First-principles data

isolated slab with 8 metal-atom layers built from bulk P21/c HfO$_2$ in the ($\bar{1}$01) orientation, clean slab with optimized in-plane lattice vectors, areas as cleaved by HSE06 on r2SCAN+rVV10 geometries (remark: this method missed its lab check; the k-mesh can miss a band edge) → ionisation energy from the bulk band edge (mean of both faces) 7.82 eV